Computed values

formula & symmetry & case & functional & remark & strain energy E$_{s}$ [meV/atom] \\
\hline
Pd$_{2}$Ta$_{3}$ & I4/mmm & +2% isotropic strain within the (001) plane & DFT-HSE06 & doubtful & 12.29 \\